monoclinic InGaZnO4 (P2/m), lithium incorporated on the zinc sublattice neighboring lithium incorporated on the zinc sublattice, with its cations ordered, net spin 0 μB at charge 0 and 1 μB at charge -1, in a metastable form at charge -1 / HISS (remark: one vibration describes it poorly; such values missed their lab check) / accepting-mode phonon energy ħΩ for charge state 0, along the 0/-1 configuration coordinate: 79 meV / accepting-mode phonon energy ħΩ for charge state -1, along the 0/-1 configuration coordinate: 44 meV